Calculated properties

According to PBE0-D3(BJ)//ωB97X-D3(BJ), the polar dissociation of an isolated MoO2Cl(NH2) molecule to MoO2Cl⁻ and NH2⁺ by electron impact (remark: not checked against measurements; a ground state's spin is unsure) has a thermochemical threshold E_th(0 K) of 12.51 eV.
At the LDA level, Gd-doped wurtzite Al0.75Sc0.25N with Gd on 12.5% of cation sites (fully relaxed, single Al30Sc12Gd6N48 SQS) shows a longitudinal sound velocity v_33^D of 7.62 km/s.